Simulation summary

Sc4WRu5 (P4/mmm) by r2SCAN => intraband plasma frequency 4.84 eV, rms Fermi velocity ⟨v_F²⟩^(1/2) 5.26 ×10⁵ m/s, figure of merit ρ0λ 12.5 ×10⁻¹⁶ Ω m², plasma frequency along the direction where it is lowest 2.76 eV, ħω_p (max) 5.59 eV, ρλ product along the best axis 9.69 ×10⁻¹⁶ Ω m²
CsFeScTe3 (P21/m) by r2SCAN+rVV10 => ⟨q_Bader⟩(Cs) 0.78 e, ⟨q_Bader⟩(Fe) 0.63 e, ⟨q_Bader⟩(Sc) 1.70 e, ⟨q_Bader⟩(Te) -1.03 e
trigonal Cs₂MgMnH₆ (P3̄m1, no. 164) by r2SCAN => ⟨q_Bader⟩(Cs) 0.79 e, ⟨q_Bader⟩(Mg) 1.63 e, ⟨q_Bader⟩(Mn) 0.64 e, ⟨q_Bader⟩(H) -0.64 e
tetragonal ZrTaAu (P4/nmm, no. 129) by r2SCAN => real part of the relative permittivity at 633 nm 6.9, absorptive part ε2 of the complex permittivity for 633 nm light 19
YNi2In4 (Pnma) by r2SCAN => ⟨q_Bader⟩(Y) 1.59 e, ⟨q_Bader⟩(Ni) -0.70 e, ⟨q_Bader⟩(In) -0.05 e
BiIn2GaS6 (P21/m) by r2SCAN shifted to the HSE06 gap+SOC => n∞ 2.73, ε_inf 7.48, real refractive index (589 nm) 3.03, long-wavelength Δn 0.099, birefringence Δn at 589 nm 0.148, absorption threshold for vertical transitions at α = 1 μm⁻¹ 2.48 eV
trigonal BiGeSbO₆ (P312, no. 149) by r2SCAN+SOC => r2SCAN+SOC band gap 2.52 eV
monoclinic Pd₃In₂Sb₂ (P2₁/c, no. 14) by r2SCAN => resistivity–mean free path product along the worst axis 37.6 ×10⁻¹⁶ Ω m²